First-principles data

DFT (PBEsol) run on Co5Cu2 [Immm] finished: net moment = 1.1 μB per atom